DFT results

tetragonal LiNiAu6 (P4/mmm) by r²SCAN → formation enthalpy -0.15 eV per atom
cubic BaSr3O4 (Pm-3m) by r²SCAN → computed energy gap 2.93 eV